Computed values

half-Heusler ScAuSn (F-43m) by r²SCAN -> heat of formation -0.9 eV per atom
copper zinc indium sulfide (Cu$_{2}$ZnIn$_{2}$S$_{5}$) (Cm) by HSE -> heat of formation -0.7 eV per atom